Computed values

| formula | symmetry | system | method | remark | surface energy per unit area [J/m²] |
|---|---|---|---|---|---|
| Hg2Zn3S4Se | Cm | (010) surface, 7.9 Å film | vdW-DF-cx | doubtful: it includes the strain energy of another functional's geometry | 0.6 |
| hafnium silicide Hf3Si | Pm-3m, No. 221 | (111) face, 4.9 Å slab | r2SCAN+SOC | doubtful: it includes the strain energy of another functional's geometry | 1.8 |
| magnesium nickel germanide MgNi6Ge6 | P6/mmm, No. 191 | (10-11) face, 7.6 Å slab | DFT-PBEsol | - | 1.3 |
| rhodium iridium telluride RhIr2Te6 | C2/m, No. 12 | (110) face, 7.9 Å slab | DFT-HSE06 | doubtful: it includes the strain energy of another functional's geometry | 1.1 |
| Mo2GaC | R3m | (11-20) surface, 9.0 Å film | DFT-PBEsol | - | 2.6 |
| ordered Ba0.5Ca0.5ZnSn(11-20) slab | P-3m1, No. 164 | 4.7 Å slab | PET-MAD-S 1.6 (machine-learned potential) | - | 0.7 |
| Cu2AsSe2S(010) slab | Cmc21, No. 36 | 11.0 Å slab | DFT-r2SCAN | - | 0.1 |
| TiMnRuAl intermetallic | F-43m, No. 216 | (110) face, 6.3 Å slab | DFT-r2SCAN | doubtful: it includes the strain energy of another functional's geometry | 2.1 |
| TiTa2Nb2 intermetallic | C2/m, No. 12 | (110) face, 4.3 Å slab | DFT-HSE06 | doubtful: it includes the strain energy of another functional's geometry | 2.6 |
| NbMnIrAl intermetallic | F-43m, No. 216 | (110) face, 8.6 Å slab | DFT-HSE06 | doubtful: it includes the strain energy of another functional's geometry | 1.7 |
| Li2MgZnN2 | R3m | (11-20) surface, 5.2 Å film | DFT-HSE06 | - | 1.4 |
| La3Pd6Zn2Al intermetallic | P-3m1, No. 164 | (10-10) face, 4.9 Å slab | HSEsol | doubtful: it includes the strain energy of another functional's geometry | 1.2 |
| CrCo3 intermetallic | P63/mmc, No. 194 | (0001) face, 3.9 Å slab | DFT-PBEsol | doubtful | 2.8 |
| barium magnesium copper arsenide BaMgCuAs2 | I-4m2, No. 119 | (100) face, 8.4 Å slab | DFT-HSE06 | doubtful: it includes the strain energy of another functional's geometry | 0.7 |
| Co8In intermetallic | I4/mmm, No. 139 | (001) face, 5.3 Å slab | DFT-HSE06 | doubtful: it includes the strain energy of another functional's geometry | 1.4 |
| Cd2OS(010) slab | Cm, No. 8 | 9.7 Å slab | DFT-HSE06 | - | 0.5 |